First-principles data

r²SCAN+rVV10 run on isolated slab with 6 metal-atom layers built from bulk ferroelectric Pca21 Hf0.5Zr0.5O2 in the (001) orientation, polar axis c, Hf and Zr in alternate planes, with 2 H2O taken up on each face per 26 Å² cell, faces named by its polarization as cut (remark: not checked against measurements; the film left that phase as it relaxed, and what it became depends on the search; sensitive to the arrangement of H) finished: electron potential energy in vacuum outside the positive polar surface minus that outside the negative one = -0.44 eV